crystal  symmetry  theory  calculated E_gap with SO coupling [eV]
HfNa2Se4Sn  P2/m  r2SCAN+rVV10  0.00
BiO6PdSr2  P2_1/c  HSE06 hybrid DFT  0.00
Al5Pt3Sr2  Cmc2_1  r2SCAN meta-GGA  0.00
AuSb2Sr4  R-3m  r2SCAN+rVV10  0.00
O19P2W5  P2_1  r2SCAN+U  0.00
GeTe2Ti6  P-62m  r2SCAN meta-GGA  0.00
Ni2SbSe2  P63/mmc  HSE06 hybrid DFT  0.00
Mn2Se6Tl3Zr  C2/m  r2SCAN+rVV10  0.00